Computed values

PbZnS2 (space group Pmn21, No. 31), at 1 GPa / rVV10 (remark: without LO-TO splitting) / highest phonon wavenumber at q = 0 (without LO–TO splitting): 330 1/cm
Sc3In3Sn2GeAl3 (space group P-1) / r2SCAN+SOC / density of states within about 0.4 eV of the Fermi energy: 0.402 states/eV per atom
CdAlInO4 (space group Imma, No. 74) / MACE-MPA-0 (machine-learned potential) / bulk modulus K: 142 GPa
ordered CuIn0.5Ga0.5Se2 (space group I-4, No. 82) / WC / ΔE_mix vs. I-42m CuInSe2 and I-42m CuGaSe2: -4.354 meV per atom
NaRhF6 (space group R-3) / GGA-PBEsol / elastic stiffness coefficient c13: 5.98 GPa / elastic stiffness coefficient c33: 18.41 GPa / elastic stiffness coefficient c44: 11.13 GPa / maximum local spin moment: 1.033 μB / Poisson's ratio (Hill): 0.116 / longitudinal wave velocity of the polycrystalline aggregate: 2.024 km s⁻¹
ZrTaSeTe3 (space group P3m1, No. 156), +1% biaxial strain in the (0001) plane / rVV10 (remark: without LO-TO splitting) / highest phonon wavenumber at q = 0 (without LO–TO splitting): 234 1/cm
Ag2LiAsSe4 (space group I-4) / HSEsol / calculated minimum direct band gap: 1.368 eV / hole effective mass mh* harmonically averaged over directions: 0.423 m_0
Y3PtZn2 (space group P-3m1, No. 164) / GGA-PBEsol (remark: without LO-TO splitting) / highest phonon wavenumber at q = 0 (without LO–TO splitting): 180 1/cm
Hf4N3 (space group I4/mmm, No. 139) / r²SCAN / D_calc: 13.55 g/cc / average distance from each atom to its closest neighbor: 2.226 Å / unit-cell edge length a: 4.515 Å / cell parameter along the c axis: 9.091 Å / average distance from the Hf site to the atoms in its nearest-neighbour shell: 2.253 Å
MoNiAl (space group P-6m2) / PBEsol+DMFT / calculated band gap: 0.00 eV
Y3IrNi2Al3 (space group P-62m, No. 189) / GGA-PBEsol / density of states within about 0.2 eV of the Fermi energy: 0.768 states/eV per atom / G_VRH: 34.02 GPa / Hill-averaged Young's modulus: 92.29 GPa / elastic stiffness coefficient c11: 142.0 GPa / elastic stiffness coefficient c12: 75.53 GPa / elastic stiffness coefficient c13: 98.74 GPa
RbKCdO2 (space group I4mm, No. 107) / GGA-PBEsol / CBM effective mass: 0.66 m_0